HfZrTi₂Te₈ [C2/m]
functional: HSE06+D3(BJ)
remark: doubtful: it includes the strain energy of another functional's geometry
energy of mixing from ZrTiTe4 and HfTiTe4 in the P2/m structure: 0.101 meV/atom